Simulation summary

NiSi2 in Fm-3m, Si migration by the vacancy mechanism, self-diffusion | r²SCAN | ΔV_rel (ground state): -9.2 Å^3 | relaxation volume ΔV_rel at the transition state: -6.5 Å^3
β-SiC, Zn_Si center, 3C polytype, charge 0, spin 1, about C3v symmetry, nucleus: C with 4 Si at 1.89 to 1.90 Å, 2.96 Å from the atom with the most spin, mean of 6 alike | HSE | isotropic ¹³C hyperfine coupling constant: 5.66 MHz | ¹³C anisotropic hyperfine parameter b (A∥ = a + 2b): 2.60 MHz | spin-up minus spin-down electron count in the atom's Voronoi cell: 0.046 electrons | l = 0 projected spin population in the atom's PAW sphere: 0.002 electrons | net p-electron spin within the atom's projector augmented-wave sphere: 0.028 electrons
β-Si3N4(0001) with 6.0 OH and 6.0 NH per nm², ordered monolayer of the silanetriol C7H10O3Si (O-H* + R-Si(OH)3 → O-Si(OH)2R* + H2O, R = benzyl), 2 molecules per nm², 1 per cell | r2SCAN+rVV10 on rev-vdW-DF2 geometries (remark: not checked against measurements; the silanes aren't cross-linked; the uncoated surface has a lower, rebuilt form) | average reaction energy per adsorbate (uncoated surface and gas as reference, negative = favourable): -0.97 eV
In-Ga-O in the amorphous phase (In:Ga at. ratio 3:1), In atom (bonded to 6 O; 2.51 Å from the defect) at interstitial H (charge -1; as a hydroxyl; nearest metals In at 2.5 Å, In at 2.5 Å, In at 2.6 Å, In at 2.8 Å and In at 3.2 Å) | LAK on r2SCAN geometries (remark: such values missed their lab check, which had only other elements; a learned potential made the glass; metals trap two of the electrons, and in HSE06 such forms are almost never as stable as charge +1; includes a lasting rearrangement of the glass) | ¹¹⁵In nuclear quadrupole coupling constant (C_Q): 155 MHz